First-principles data

* NiIrSi2 [Pmn21, orthorhombic]: MACE-MPA-0 (machine-learned potential) lowest ω_opt(Γ) (< 0 if imaginary) 90.10 cm⁻¹
* CdPbSe2 [P3m1], on the lattice of CdHgSe2: PBEsol lowest ω_opt(Γ) (< 0 if imaginary) -32.06 cm⁻¹
* GaP, shear strain of +3% between the [110] and [001] directions: PBE+D3(BJ) lowest ω_opt(Γ) (< 0 if imaginary) 355.5 cm⁻¹
* In2GaAl2P5 [R3m], +2.4% uniaxial strain along [1-100]: PBEsol lowest ω_opt(Γ) (< 0 if imaginary) 41.79 cm⁻¹
* ZnCaMgO3 [P3m1, trigonal]: PBEsol lowest ω_opt(Γ) (< 0 if imaginary) 58.09 cm⁻¹, average electronic part of the relative permittivity 3.813
* wurtzite CdTe [P63mc, hexagonal], ε_biax = +1% in the (0001) plane, all other strains zero: SevenNet-0 (machine-learned potential) lowest ω_opt(Γ) (< 0 if imaginary) 31.15 cm⁻¹
* GeSi3 [P-4m2, tetragonal], (001) plane strained biaxially by -4.5%: PBE lowest ω_opt(Γ) (< 0 if imaginary) 112.4 cm⁻¹
* KBr, 2D slab: LDA lowest ω_opt(Γ) (< 0 if imaginary) 31.16 cm⁻¹